Calculated properties

1. Al3YLa2O9 (space group P-3m1), +0.8% uniaxial strain along [11-20]: SevenNet-l3i5 (machine-learned potential) mean atomic volume 10.9 Å3/atom
2. CdSiNSb (space group P3m1), at 0.5 GPa: DFT (LDA) mean atomic volume 20.1 Å3/atom
3. InSbTeSe (space group Ima2): SevenNet-l3i5 (machine-learned potential) mean atomic volume 29.9 Å3/atom
4. NbTa3C4 (space group P4/mmm): MACE-MPA-0 (machine-learned potential) mean atomic volume 11.2 Å3/atom